First-principles data

[DFT (r2SCAN)] rhombohedral Cu3Mn3Se8 (copper manganese selenide) in R-3m: ⟨V_Bader⟩(Cu) = 13.8 Å^3, ⟨V_Bader⟩(Mn) = 10.6 Å^3, ⟨V_Bader⟩(Se) = 25.8 Å^3
[DFT (r2SCAN)] rhombohedral Co3Mn3S8 (cobalt manganese sulfide) in R-3m: ⟨V_Bader⟩(Co) = 9.4 Å^3, ⟨V_Bader⟩(Mn) = 12.3 Å^3, ⟨V_Bader⟩(S) = 21.0 Å^3
[DFT (r2SCAN)] SrNiIrAl5 in Imm2: ⟨V_Bader⟩(Sr) = 18.9 Å^3, ⟨V_Bader⟩(Ni) = 30.5 Å^3, ⟨V_Bader⟩(Ir) = 40.1 Å^3, ⟨V_Bader⟩(Al) = 11.2 Å^3
[DFT (r2SCAN)] tetragonal La-Cu compound La2Cu in I4/mmm: ⟨V_Bader⟩(La) = 30.2 Å^3, ⟨V_Bader⟩(Cu) = 26.4 Å^3
[DFT (r2SCAN)] hexagonal Ti4CuZnN2 (titanium copper zinc nitride) in P-6m2: ⟨V_Bader⟩(Ti) = 9.9 Å^3, ⟨V_Bader⟩(Cu) = 19.3 Å^3, ⟨V_Bader⟩(Zn) = 20.3 Å^3, ⟨V_Bader⟩(N) = 11.1 Å^3
[DFT (r2SCAN)] tetragonal AgAu2O4 (silver gold oxide) in I4_1/a: ⟨V_Bader⟩(Ag) = 15.7 Å^3, ⟨V_Bader⟩(Au) = 15.2 Å^3, ⟨V_Bader⟩(O) = 11.2 Å^3
[DFT (r2SCAN)] monoclinic CaAg2F8 (calcium silver fluoride) in C2/c: ⟨V_Bader⟩(Ag) = 14.6 Å^3, ⟨V_Bader⟩(Ca) = 11.7 Å^3, ⟨V_Bader⟩(F) = 15.6 Å^3
[DFT (r2SCAN)] MgIrCuSn in F-43m: ⟨V_Bader⟩(Mg) = 5.3 Å^3, ⟨V_Bader⟩(Ir) = 25.7 Å^3, ⟨V_Bader⟩(Cu) = 14.6 Å^3, ⟨V_Bader⟩(Sn) = 17.8 Å^3
[r²SCAN+rVV10] monoclinic P2Se in Cm: ⟨V_Bader⟩(P) = 21.0 Å^3, ⟨V_Bader⟩(Se) = 32.7 Å^3
[r²SCAN+rVV10] monoclinic Sn6TeSe5 in C2/m: ⟨V_Bader⟩(Sn) = 23.9 Å^3, ⟨V_Bader⟩(Te) = 35.9 Å^3, ⟨V_Bader⟩(Se) = 30.3 Å^3
[DFT (r2SCAN)] cubic Ga-Al-Sn compound GaAlSn in F-43m: ⟨V_Bader⟩(Ga) = 23.2 Å^3, ⟨V_Bader⟩(Al) = 13.8 Å^3, ⟨V_Bader⟩(Sn) = 32.4 Å^3
[DFT (r2SCAN)] cubic Ni-Rh-Cu-Al compound NiRhCuAl in F-43m: ⟨V_Bader⟩(Ni) = 13.3 Å^3, ⟨V_Bader⟩(Rh) = 19.1 Å^3, ⟨V_Bader⟩(Cu) = 10.7 Å^3, ⟨V_Bader⟩(Al) = 5.6 Å^3
[r²SCAN+U] In2Cr3O8 in C2/m: ⟨V_Bader⟩(In) = 12.7 Å^3, ⟨V_Bader⟩(Cr) = 7.3 Å^3, ⟨V_Bader⟩(O) = 12.2 Å^3
[DFT (r2SCAN)] hexagonal SnTa4GeC2 in P-6m2: ⟨V_Bader⟩(Ta) = 13.4 Å^3, ⟨V_Bader⟩(Sn) = 23.5 Å^3, ⟨V_Bader⟩(Ge) = 19.3 Å^3, ⟨V_Bader⟩(C) = 11.5 Å^3
[DFT (r2SCAN)] monoclinic Ag4OF in P2/m: ⟨V_Bader⟩(Ag) = 16.4 Å^3, ⟨V_Bader⟩(O) = 11.2 Å^3, ⟨V_Bader⟩(F) = 10.4 Å^3
[DFT (r2SCAN)] rhombohedral Y-Mg compound Y2Mg17 in R-3m: ⟨V_Bader⟩(Y) = 24.0 Å^3, ⟨V_Bader⟩(Mg) = 15.9 Å^3
[r²SCAN+U] tetragonal CsW2O6 (cesium tungsten oxide) in I4_1/amd: ⟨V_Bader⟩(Cs) = 36.1 Å^3, ⟨V_Bader⟩(W) = 9.0 Å^3, ⟨V_Bader⟩(O) = 14.0 Å^3
[r²SCAN+rVV10] C19H14NOPS in P-1: ⟨V_Bader⟩(C) = 11.6 Å^3, ⟨V_Bader⟩(H) = 6.6 Å^3, ⟨V_Bader⟩(P) = 4.9 Å^3, ⟨V_Bader⟩(O) = 18.9 Å^3, ⟨V_Bader⟩(N) = 17.4 Å^3, ⟨V_Bader⟩(S) = 26.8 Å^3
[DFT (r2SCAN)] orthorhombic Sc2HfNi4Ge4 (scandium hafnium nickel germanide) in Immm: ⟨V_Bader⟩(Sc) = 10.4 Å^3, ⟨V_Bader⟩(Hf) = 14.6 Å^3, ⟨V_Bader⟩(Ni) = 13.4 Å^3, ⟨V_Bader⟩(Ge) = 18.4 Å^3
[DFT (r2SCAN)] HfAu2Zn in P4/mmm: ⟨V_Bader⟩(Hf) = 14.0 Å^3, ⟨V_Bader⟩(Au) = 21.8 Å^3, ⟨V_Bader⟩(Zn) = 11.9 Å^3
[DFT (r2SCAN)] Ba7Sc6Al2O19 in P63/mmc: ⟨V_Bader⟩(Ba) = 24.3 Å^3, ⟨V_Bader⟩(Sc) = 8.4 Å^3, ⟨V_Bader⟩(Al) = 3.4 Å^3, ⟨V_Bader⟩(O) = 14.9 Å^3
[DFT (r2SCAN)] orthorhombic Ba-Mg-Ga compound Ba2MgGa in Cmcm: ⟨V_Bader⟩(Ba) = 33.7 Å^3, ⟨V_Bader⟩(Mg) = 22.7 Å^3, ⟨V_Bader⟩(Ga) = 50.6 Å^3
[DFT (r2SCAN)] orthorhombic BaO6 in Pbca: ⟨V_Bader⟩(Ba) = 24.0 Å^3, ⟨V_Bader⟩(O) = 14.1 Å^3
[DFT (r2SCAN)] tetragonal Zr-Ta-Mn compound ZrTa2Mn3 in P4/mmm: ⟨V_Bader⟩(Zr) = 13.8 Å^3, ⟨V_Bader⟩(Ta) = 14.9 Å^3, ⟨V_Bader⟩(Mn) = 14.9 Å^3
[DFT (r2SCAN)] monoclinic Ba-Mg-Ag compound BaMg11Ag in C2/m: ⟨V_Bader⟩(Ba) = 30.9 Å^3, ⟨V_Bader⟩(Mg) = 18.6 Å^3, ⟨V_Bader⟩(Ag) = 58.7 Å^3
[DFT (r2SCAN)] tetragonal Ca2IrCdN (calcium iridium cadmium nitride) in P4/mmm: ⟨V_Bader⟩(Ca) = 13.4 Å^3, ⟨V_Bader⟩(Ir) = 27.6 Å^3, ⟨V_Bader⟩(Cd) = 31.4 Å^3, ⟨V_Bader⟩(N) = 12.2 Å^3
[DFT (r2SCAN)] Zr2VRu5B2 in P4/mbm: ⟨V_Bader⟩(Zr) = 12.1 Å^3, ⟨V_Bader⟩(V) = 9.7 Å^3, ⟨V_Bader⟩(Ru) = 16.6 Å^3, ⟨V_Bader⟩(B) = 7.8 Å^3
[DFT (r2SCAN)] monoclinic Co-Cu-Ga compound Co5CuGa6 in P2/m: ⟨V_Bader⟩(Co) = 12.1 Å^3, ⟨V_Bader⟩(Cu) = 11.9 Å^3, ⟨V_Bader⟩(Ga) = 11.8 Å^3
[DFT (r2SCAN)] tetragonal La2Pd3Ga4Ge (lanthanum palladium gallium germanide) in P-4m2: ⟨V_Bader⟩(La) = 22.2 Å^3, ⟨V_Bader⟩(Pd) = 22.1 Å^3, ⟨V_Bader⟩(Ga) = 16.5 Å^3, ⟨V_Bader⟩(Ge) = 21.1 Å^3
[DFT (r2SCAN)] Sc3PN in Cmcm: ⟨V_Bader⟩(Sc) = 11.5 Å^3, ⟨V_Bader⟩(P) = 27.8 Å^3, ⟨V_Bader⟩(N) = 15.0 Å^3
[r²SCAN+rVV10] monoclinic Mg-In-Bi compound Mg3In4Bi5 in C2/m: ⟨V_Bader⟩(Mg) = 8.4 Å^3, ⟨V_Bader⟩(In) = 28.6 Å^3, ⟨V_Bader⟩(Bi) = 40.6 Å^3
[DFT (r2SCAN)] triclinic HfK4Sb2F14 in P-1: ⟨V_Bader⟩(K) = 19.0 Å^3, ⟨V_Bader⟩(Hf) = 9.7 Å^3, ⟨V_Bader⟩(Sb) = 19.8 Å^3, ⟨V_Bader⟩(F) = 15.5 Å^3